Formula & Space group & Theory & Electron band mass [m_e] \\
\hline
Pr$_2$NiO$_4$ & Cmce & r2SCAN+U & 0.87 \\